Simulation summary

When the recoil ejection of H from the surface of H-terminated Si(100)-(2×1) (one H per dimer atom) (single recoil event of 3.724 eV, outermost H knocked outward at 0° to the surface normal, 1 H-Si bond to the substrate, 1.18 nm² supercell at 0 K) is calculated with r2SCAN molecular dynamics, the maximum restoring force F_max on H is 2.88 eV/Å, the vertical rise Δz of H at maximum force is 0.53 angstrom, the zenith angle of the direction of travel as the ejected H clears the surface is 26 deg, the parallel kinetic energy E_∥ of H on clearing the surface is 0.05 eV, the slab kinetic energy as the H atom clears the surface is 0.03 eV and the max atomic displacement (slab atoms, at the time of H escape) is 0.07 angstrom.